ScAlN2 in P4/mmm, No. 123 (+3.6% strain along [110], no Poisson relaxation) was studied in DFT-PBEsol, where its electron effective mass m* equals 0.24 m_e.

Experiment gives InP (zincblende, F-43m) at ambient pressure an electron mass of 0.075 m_e (298 K). Within DFT (LDA), zinc-blende InP (at 2 GPa) is found to have an electron effective mass m* of 0.06 m_e.

Within DFT-PBEsol, wurtzite AlN is found to have an electron effective mass m* of 0.30 m_e.

Within DFT (LDA), Pb2CdS3 in P-3m1, No. 164 is found to have an electron effective mass m* of 0.26 m_e.

BaCuSF in P4/nmm, No. 129 was studied in DFT-PBEsol, where its electron effective mass m* equals 0.49 m_e.

Within DFT-PBEsol, calcite-type ScBO3 in R-3c (on the lattice of InBO3) is found to have an electron effective mass m* of 1.52 m_e.

α-GaF3 was studied in DFT-PBEsol, where its electron effective mass m* equals 0.50 m_e.

Within DFT-r2SCAN, CaZn2As2 in P-3m1 (at 2 GPa) (remark: doubtful) is found to have an electron effective mass m* of 0.20 m_e.

Within DFT-PBEsol, rock-salt BaSe in Fm-3m is found to have an electron effective mass m* of 0.40 m_e.

antifluorite Rb2Se in Fm-3m, No. 225 (ε_biax = -1.5% in the (001) plane) was studied in revTPSS, where its electron effective mass m* equals 0.33 m_e.

cubic antiperovskite K3BrO (in the K3AuO lattice) was studied in DFT (LDA), where its electron effective mass m* equals 0.32 m_e.

Within RPBE, GeC in R-3m, No. 166 (uniaxial [0001] strain of +1.2%) is found to have an electron effective mass m* of 0.31 m_e.

Within PBEsol+D3(BJ), ZnSiN2 in R3m, No. 160 ((0001) biaxial strain, ε_∥ = +1.5%, ε_⊥ = 0) is found to have an electron effective mass m* of 0.20 m_e.

When unstrained CaO (phase not stated) is measured, the electron mass is 0.5 m_e (700 K, Hall mobility). rock-salt CaO in Fm-3m (-1.6% uniaxial strain along [111]) was studied in rev-vdW-DF2, where its electron effective mass m* equals 0.55 m_e.

Within PBE+D3, MgHgS2 in P-4m2, No. 115 (ε_biax = +1% in the (001) plane) is found to have an electron effective mass m* of 0.16 m_e.

MgZnO2 in R-3m, No. 166 was studied in DFT (LDA), where its electron effective mass m* equals 0.29 m_e.

AlB2N2P in I-4m2, No. 119 was studied in r2SCAN+rVV10, where its electron effective mass m* equals 0.35 m_e.

Within DFT-PBEsol, rock-salt SrS (ε_biax = +3.6% in the (001) plane) (remark: doubtful) is found to have an electron effective mass m* of 0.43 m_e.

Experimentally, AlAs (F-43m) has an electron mass of 0.71 m_e (density-of-states, X minimum). wurtzite AlAs was studied in DFT-PBEsol, where its electron effective mass m* equals 0.30 m_e.

rock-salt NaBr (at 4 GPa) was studied in PBE+D4, where its electron effective mass m* equals 0.30 m_e.

Within DFT-PBEsol, InF3 in R-3c is found to have an electron effective mass m* of 0.49 m_e.

Within DFT-PBE, Ga3P2As in I-4m2, No. 119 is found to have an electron effective mass m* of 0.10 m_e.

Within DFT-PBEsol, Ti2Pt2GeSi in P-4m2, No. 115 (remark: doubtful) is found to have an electron effective mass m* of 0.55 m_e.

Within DFT-PBEsol, cubic BAs in F-43m (at 6 GPa) is found to have an electron effective mass m* of 0.29 m_e.